amorphous InGaZnO4 cooled from the melt at 3 K/ps, H atom (neighbours Ga at 1.68 Å (which has 3 O), Ga at 1.98 Å (3 O); nearest O at 2.64 and 2.79 Å) at an O vacancy holding one H (charge 0; as H on metal; the missing O was bonded to 1 In and 2 Ga; nearest metals Ga at 1.8 Å, Ga at 2.2 Å, In at 2.4 Å, In at 3.2 Å and In at 3.7 Å)
functional: r2SCAN
remark: not checked against measurements; a learned potential made the glass; it may ionize in a larger cell; this form is never the stable one in HSE06
isotropic hyperfine coupling a_iso(¹H): 9.6 MHz
weakest principal hyperfine coupling to the hydrogen-1 nucleus: 8.4 MHz
A_mid(¹H) (hyperfine principal value of intermediate magnitude): 8.7 MHz
¹H A-tensor principal value (largest by absolute value): 11.8 MHz

amorphous In-Ga-Zn oxide (In:Ga:Zn = 2:1:2), H atom (neighbours Zn at 1.64 Å (which has 3 O), Ga at 1.66 Å (4 O), In at 2.23 Å (4 O); nearest O at 2.33 and 2.48 Å) at an O vacancy with one H 3.6 Å away (charge 0; as H on metal; the missing O was bonded to 1 In, 1 Ga and 1 Zn; the metals nearest to the vacant site are In at 1.9 Å, In at 2.0 Å, In at 2.1 Å, In at 3.3 Å and In at 3.8 Å)
functional: LAK on r2SCAN geometries
remark: not checked against measurements; a learned potential made the glass; this form is never the stable one in HSE06
isotropic hyperfine coupling a_iso(¹H): 17.6 MHz
weakest principal hyperfine coupling to the hydrogen-1 nucleus: 15.7 MHz
A_mid(¹H) (hyperfine principal value of intermediate magnitude): 16.7 MHz
¹H A-tensor principal value (largest by absolute value): 20.3 MHz

amorphous In-Ga-Zn oxide (In:Ga:Zn = 3:2:1), H atom (neighbours Ga at 1.76 Å (which has 4 O), In at 1.84 Å (5 O); nearest O at 2.30 and 2.33 Å) at an O vacancy with one H 3.4 Å away (charge 0; as H on metal; the missing O was bonded to 2 In and 2 Ga; the metals nearest to the vacant site are Ga at 1.9 Å, In at 2.0 Å, Zn at 2.2 Å, Ga at 2.9 Å and Zn at 3.7 Å)
functional: LAK on r2SCAN geometries
remark: not checked against measurements; a learned potential made the glass; this form is never the stable one in HSE06
isotropic hyperfine coupling a_iso(¹H): 23.8 MHz
weakest principal hyperfine coupling to the hydrogen-1 nucleus: 22.0 MHz
A_mid(¹H) (hyperfine principal value of intermediate magnitude): 22.7 MHz
¹H A-tensor principal value (largest by absolute value): 26.6 MHz

amorphous In-Ga-Zn oxide (In:Ga:Zn = 5:1:6), H atom (neighbours Zn at 1.86 Å (which has 3 O), In at 2.02 Å (5 O), In at 2.02 Å (2 O); nearest O at 2.70 and 2.71 Å) at an O vacancy holding one H (charge 0; as H on metal; the missing O was bonded to 2 In and 2 Zn; nearest metals In at 1.6 Å, In at 2.1 Å, Zn at 2.3 Å, Zn at 3.1 Å and Zn at 3.5 Å)
functional: r2SCAN
remark: not checked against measurements; a learned potential made the glass; it may ionize in a larger cell; this form is never the stable one in HSE06
isotropic hyperfine coupling a_iso(¹H): 135 MHz
weakest principal hyperfine coupling to the hydrogen-1 nucleus: 131 MHz
A_mid(¹H) (hyperfine principal value of intermediate magnitude): 133 MHz
¹H A-tensor principal value (largest by absolute value): 142 MHz

amorphous multicomponent oxide with In, Ga and Zn cations in a mole ratio of 4:2:3, H atom (neighbours Ga at 1.68 Å (which has 2 O), Zn at 1.91 Å (4 O); nearest O at 2.64 and 2.94 Å) at an O vacancy holding one H (charge 0; as H on metal; the missing O was bonded to 1 In, 1 Ga and 1 Zn; nearest metals Ga at 2.1 Å, Zn at 2.2 Å, In at 2.5 Å, Zn at 3.0 Å and Zn at 3.5 Å)
functional: LAK on r2SCAN geometries
remark: not checked against measurements; a learned potential made the glass; it may ionize in a larger cell; this form is never the stable one in HSE06
isotropic hyperfine coupling a_iso(¹H): 88 MHz
weakest principal hyperfine coupling to the hydrogen-1 nucleus: 84.0 MHz
A_mid(¹H) (hyperfine principal value of intermediate magnitude): 86.0 MHz
¹H A-tensor principal value (largest by absolute value): 94.0 MHz

amorphous ternary oxide containing gallium and zinc in a mole ratio of 2 to 1, H atom (neighbours Ga at 1.62 Å (which has 3 O), Ga at 1.75 Å (4 O); nearest O at 2.53 and 2.58 Å) at an O vacancy with one H 3.6 Å away (charge 0; as H on metal; the missing O was bonded to 2 Ga and 1 Zn; the metals nearest to the vacant site are Ga at 1.6 Å, Ga at 1.8 Å, Zn at 2.1 Å, Ga at 3.2 Å and Ga at 3.3 Å)
functional: HSE06 on r2SCAN geometries
remark: not checked against measurements; a learned potential made the glass; this form is never the stable one in HSE06
isotropic hyperfine coupling a_iso(¹H): 1.1 MHz
weakest principal hyperfine coupling to the hydrogen-1 nucleus: 0.1 MHz
A_mid(¹H) (hyperfine principal value of intermediate magnitude): 0.5 MHz
¹H A-tensor principal value (largest by absolute value): 2.6 MHz